transition state 1 in the aqueous-phase Ta–O scission of the Ta₂O₅ model cluster TaO(OH)₂-OTaO(OH)₂ by HF, 3 further explicit waters, etchant at 1 mol/L, a path on which the metal first binds the new group; at this point: Ta-F forms by ωB97M-V/SMD//B3LYP-D4 -> Ta-O WBO (bond to leaving group) 1.03, partial charge on the central Ta from IAO population analysis 2.05 e, q_IAO(leaving O) -0.80 e, forming-bond Ta–F Wiberg index 0.08
the first transition state in the aqueous cleavage of the Ta-O bond of TaO(OH)2-OTaO(OH)2 (a cluster model of Ta2O5) by F⁻, 3 further explicit waters, etchant at 1 mol/L, a path on which the metal first binds the new group; at this point: Ta-F forms by ωB97M-V/SMD//B3LYP-D4 -> Ta-O WBO (bond to leaving group) 0.86, partial charge on the central Ta from IAO population analysis 1.89 e, q_IAO(leaving O) -0.86 e, forming-bond Ta–F Wiberg index 0.07
second intermediate in the aqueous cleavage of the Ta-O bond of TaO(OH)2-OTaO(OH)2 (a cluster model of Ta2O5) by H2O2 (keeping its O-O bond), 3 further explicit waters, etchant at 1 mol/L, a path on which the metal first binds the new group; at this point: with the bond whole and a new group other than water on the metal by ωB97M-V/SMD//B3LYP-D4 -> Ta-O WBO (bond to leaving group) 0.91, partial charge on the central Ta from IAO population analysis 2.01 e, q_IAO(leaving O) -0.80 e
the first transition state in the aqueous cleavage of the Ta-O bond of TaO(OH)2-OTaO(OH)2 (a cluster model of Ta2O5) by H2O2 (keeping its O-O bond), 3 further explicit waters, etchant at 1 mol/L, a path on which the metal first binds the new group; at this point: Ta-O forms by ωB97M-V/SMD//B3LYP-D4 -> Ta-O WBO (bond to leaving group) 0.94, partial charge on the central Ta from IAO population analysis 2.03 e, q_IAO(leaving O) -0.80 e, forming-bond Ta–O Wiberg index 0.05
second transition state for Ta–O bond cleavage in TaO(OH)₂-OTaO(OH)₂ (Ta₂O₅ cluster model) by HBr in aqueous solution, 3 further explicit waters, etchant at 1 mol/L, its parts already together, a path on which the metal first binds the new group; at this point: Ta-O breaks by ωB97M-V/SMD//B3LYP-D4 -> Ta-O WBO (bond to leaving group) 0.05, partial charge on the central Ta from IAO population analysis 1.82 e, q_IAO(leaving O) -0.81 e
INT2 for Ta–O bond cleavage in TaO(OH)₂-OTaO(OH)₂ (Ta₂O₅ cluster model) by aqueous HF₂⁻, 3 further explicit waters, etchant at 1 mol/L, a path on which the metal first binds the new group; at this point: with the bond whole and a new group other than water on the metal by ωB97M-V/SMD//B3LYP-D4 -> Ta-O WBO (bond to leaving group) 1.01, partial charge on the central Ta from IAO population analysis 2.04 e, q_IAO(leaving O) -0.81 e
third transition state in the aqueous cleavage of the Ta-O bond of TaO(OH)2-OTaO(OH)2 (a cluster model of Ta2O5) by HO2⁻ (keeping its O-O bond), 3 further explicit waters, etchant at 1 mol/L, a path on which the metal first binds the new group; at this point: Ta-O forms and 2 H transfers by ωB97M-V/SMD//B3LYP-D4 -> Ta-O WBO (bond to leaving group) 0.41, partial charge on the central Ta from IAO population analysis 1.94 e, q_IAO(leaving O) -0.81 e, forming-bond Ta–O Wiberg index 0.53
transition state in the aqueous cleavage of the Ta-O bond of TaO(OH)2-OTaO(OH)2 (a cluster model of Ta2O5) by acid hydrolysis with H3O⁺, 3 further explicit waters, etchant at 1 mol/L, hydrolysis; at this point: Ta-O breaks by ωB97M-V/SMD//B3LYP-D4 -> Ta-O WBO (bond to leaving group) 0.03, partial charge on the central Ta from IAO population analysis 2.06 e, q_IAO(leaving O) -0.83 e